Calculated properties

1L-NbOBr2 in the NbOI2-type phase, biaxially strained by -2%, polar distortion removed, polar-phase cell retained by r²SCAN (remark: not checked against measurements; it has no polar well) -> energy relative to the polar form 0.05 meV per 8-atom cell